ordered As₀.₅P₀.₅Bi₂ (space group Cm, No. 8)
functional: r2SCAN+D3(BJ)
volume: 31.0 Å³ per atom

ZnWO4 (space group P2/c), -2% uniaxial strain along [010]
functional: HSE06
longest distance from O to its first shell of neighbours: 2.124 Å
mean transverse strain: 0.564 %

K2RuZnC6N6 (space group Fm-3m)
functional: TASK
hole mass (harmonic mean over directions): 2.025 m_e

Li₃PSe₄ (lithium tetraselenophosphate) (space group P-43m, No. 215)
functional: LDA
elastic constant C44: 2.06 GPa
Poisson's ratio (Hill average): 0.322
longitudinal speed of sound in a polycrystal: 2.371 km/s
transverse speed of sound in a polycrystal: 1.216 km/s
elastic Debye temperature: 133.2 K

InGa₃Al₃P₇ (space group R3m, No. 160)
functional: PBEsol
calculated smallest direct gap: 1.156 eV

Ta₂ZnAl (space group Amm2, No. 38)
functional: HSE06
transverse speed of sound in a polycrystal: 2.421 km/s
elastic Debye temperature: 318.2 K

MgPt₂Ga (space group P4/mmm, No. 123)
functional: N12-SX
remark: doubtful
mean Fermi velocity: 12.34 10⁵ m/s

In₂ZrF₆ (space group P-3m1, No. 164), (0001) biaxial strain, ε = -1.2%
functional: optB88-vdW
lowest optical phonon at the zone centre (negative if imaginary): -38.36 cm⁻¹

MgLaZnIn₂ (space group I4mm, No. 107)
functional: PBEsol
resistivity times mean free path, ρλ (in the basal plane): 19.70 10⁻¹⁶ Ω m²
resistivity times mean free path, ρλ (along c): 45.33 10⁻¹⁶ Ω m²
Poisson's ratio (Hill average): 0.259
longitudinal speed of sound in a polycrystal: 3.932 km/s
transverse speed of sound in a polycrystal: 2.242 km/s
elastic Debye temperature: 258.6 K

Mo2PtCo (space group Pmm2)
functional: PET-OMat-S (machine-learned potential)
bulk modulus: 235 GPa

MgSc₂Pd₃ (space group P4/mmm, No. 123), under an applied pressure of 2.5 GPa
functional: MACE-MPA-0 (machine-learned potential)
lowest optical phonon at the zone centre (negative if imaginary): 81.55 cm⁻¹

CsRbPdCuCl₆ (space group I-4m2, No. 119)
functional: PBEsol
remark: doubtful: the cell and its end members may not have kept one structure
energy of mixing from Cs2PdCuCl6 and Rb2PdCuCl6 in the I4/mmm structure: 1.825 meV/atom